First-principles data

compound, symmetry, functional, remark, result, measured
CuBaPo2O7, #40, HSE06, -, calculated minimum direct band gap 1.67 eV; calculated energy gap including spin-orbit interaction 1.70 eV, -
MgTi4Se8, C2/m, HSE06, -, calculated minimum direct band gap 0.24 eV, -
Mo2RuTe4, #1, HSE06, -, calculated minimum direct band gap 0.70 eV; calculated energy gap including spin-orbit interaction 0.35 eV; calculated minimum vertical band gap in the presence of SOC 0.52 eV, -
C32H20Br4N6NiS4, #2, r2SCAN+rVV10, -, calculated minimum direct band gap 1.01 eV, -
CCl3F, #61, HSE06, -, calculated minimum direct band gap 6.33 eV; calculated energy gap including spin-orbit interaction 6.33 eV, -
stillwellite-type PrSiBO5, #144, HSE06, 4f levels left out, calculated minimum direct band gap 7.23 eV, -
ZnMg2LaP3, #194, HSE06, -, calculated minimum direct band gap 2.02 eV; calculated energy gap including spin-orbit interaction 1.08 eV, -
NiMnO2(OH), Cmc21, HSE06, -, calculated minimum direct band gap 3.76 eV, -
C17H14ClFN2O, #2, HSE06, -, calculated minimum direct band gap 3.71 eV; calculated energy gap including spin-orbit interaction 3.68 eV, -
C10H8Hg2N6S4, #15, HSE06, -, calculated minimum direct band gap 3.90 eV; calculated energy gap including spin-orbit interaction 3.90 eV; calculated minimum vertical band gap in the presence of SOC 3.90 eV, -
C2H15MgNO11S, #2, HSE06, -, calculated minimum direct band gap 7.37 eV; calculated energy gap including spin-orbit interaction 7.35 eV, -
Ga2MgTeSe6, #15, HSE06, -, calculated minimum direct band gap 1.57 eV; calculated energy gap including spin-orbit interaction 1.41 eV; calculated minimum vertical band gap in the presence of SOC 1.52 eV, -
UEr3Cs3S8, #166, HSE06, 4f levels left out, calculated minimum direct band gap 2.63 eV, -
UPaO4, #123, HSE06, -, calculated minimum direct band gap 0.39 eV, -
Co2OF3, #74, HSE06, -, calculated minimum direct band gap 2.49 eV, -
CsKCuSb, Cmcm, HSE06, -, calculated minimum direct band gap 1.33 eV; calculated energy gap including spin-orbit interaction 1.19 eV; calculated minimum vertical band gap in the presence of SOC 1.32 eV, -
Sr2CdAs2, Cmc21, HSE06, -, calculated minimum direct band gap 1.25 eV; calculated energy gap including spin-orbit interaction 1.20 eV, -
NaLuSe2, R-3m, HSE06, -, calculated minimum direct band gap 3.92 eV; calculated energy gap including spin-orbit interaction 2.53 eV; calculated minimum vertical band gap in the presence of SOC 3.79 eV, -
Sr2NiRhO6, I4/m, HSE06, -, calculated minimum direct band gap 1.28 eV, -
GaSb, P42/mnm, HSE06, -, calculated minimum direct band gap 0.89 eV; calculated energy gap including spin-orbit interaction 0.47 eV; calculated minimum vertical band gap in the presence of SOC 0.65 eV, "GaSb (cubic, F-43m): band gap 0.72 eV (300 K); GaSb (sphalerite, F-43m): band gap 0.72 eV (at Γ)"
IrCoNb2Ge2, #6, HSE06, -, calculated minimum direct band gap 1.47 eV; calculated energy gap including spin-orbit interaction 1.38 eV; calculated minimum vertical band gap in the presence of SOC 1.40 eV, -
KLiSiAs2, C2/m, HSE06, -, calculated minimum direct band gap 0.74 eV; calculated energy gap including spin-orbit interaction 0.56 eV, -
Ho3Si3O10F, #14, HSE06, 4f levels left out, calculated minimum direct band gap 7.04 eV, -
RbCeIn2Cl6, R3, HSE06, -, calculated minimum direct band gap 4.49 eV, -